First-principles data

formula, space group, functional, remark, formation energy per atom [eV atom⁻¹]
Al₂Mo₂Ti, P4/mbm, r2SCAN meta-GGA, -, -0.28
NSiTi₂, R3̄m, RPA@r²SCAN, -, -1.08
RuSc₄, I4/m, DFT (PBEsol), -, -0.27
Hg₂LiS₂Se₂Tl, C2, MS2, doubtful: it includes the strain energy of another functional's geometry, -0.41
MgZn2Se3, P-3m1, MACE-MPA-0 (machine-learned potential), -, -0.69
ScGa2, Cmcm, PET-OMAD-S (machine-learned potential), -, -0.48
Ca₂GaGe₂Rh₆Sn, P6̄m2, optB88-vdW, doubtful: it includes the strain energy of another functional's geometry, -0.44
Zr2Zn2GaGe, P-6m2, DFT (PBEsol), -, -0.52
BaTlO6I, P312, r2SCAN meta-GGA, -, -1.23
Cu₂InLaO₄, P3̄m1, r²SCAN+D3(BJ)-ATM, -, -1.81
K6Au4BrCl, I4/mmm, BEEF-vdW, -, -0.94
CdCl₆K₂Sn, R3̄, HSE06 hybrid DFT, -, -1.52
B₂HfPbSe₆, R3̄, HSE06 hybrid DFT, -, -0.53
As₅BIn₄, Imm2, HSE06 hybrid DFT, -, -0.16
AsNaS₂, C2/c, r2SCAN meta-GGA, -, -0.72
AgMgPdY, F4̄3m, WC, doubtful: it includes the strain energy of another functional's geometry, -0.56
BaBrClH, Pm, r²SCAN+D4, -, -2.14
HgPb₂STe₂, P3̄m1, SCAN, doubtful: it includes the strain energy of another functional's geometry, -0.30
MoNi₆Ru₃W₂, C2/m, BLYP, doubtful: it includes the strain energy of another functional's geometry, 0.01
Al₂NiRuTi₂, P6̄m2, LAK, doubtful: it includes the strain energy of another functional's geometry, -0.51
ordered PbSe₀.₅Te₀.₅, C2/m, GAM, -, -0.37
MgSi2, R-3m, DFT (PBEsol), -, 0.00
Bi₂InS₃Sc₆, C2/m, MACE-MPA-0 (machine-learned potential), -, -1.20
GeSY₂, R3̄m, r²SCAN+SOC, -, -1.72
CuGaV₄, Cmmm, DFT-LDA, doubtful: it includes the strain energy of another functional's geometry, 0.01
ordered Sn₀.₂₅Ge₀.₇₅, R3m, HSE06 hybrid DFT, -, 0.05
AgAl₂CuSe₄, I4̄2m, vdW-DF-cx, -, -0.53
Li₅PS, P4/mmm, PBEsol+D3(BJ), -, -1.03
Ag₃Ti₂, C2/m, SevenNet-l3i5 (machine-learned potential), -, 0.01
InNaS₂, R3̄m, MACE-MPA-0 (machine-learned potential), -, -0.88
PdAuCuSn2, P3m1, PET-OMat-S (machine-learned potential), -, -0.22
Br₆IrLiNa₂, P3̄m1, DFT (PBEsol), -, -1.11